DFT results

| compound | case | functional | remark | net Nb atom uptake per ALD cycle at 100 °C [atoms/nm²] | net Si atom uptake per ALD cycle at 100 °C [atoms/nm²] |
|---|---|---|---|---|---|
| thermal atomic layer deposition of NbSi2 from NbF5 followed by SiH3CH3 on the Si-terminated NbSi2(10-12) surface | doses: 10 Pa for 2 s then 100 Pa for 10 s, with 5 s purges | a mean-field microkinetic model on r2SCAN+rVV10//rev-vdW-DF2 (worse than guessing on published processes) | this model missed its lab check; saturation is unsure, as dense layers rebuild the surface; self-limited growth, off the film's composition, with solid Nb6C5 favoured; not yet steady | 0.49 | 0.00 |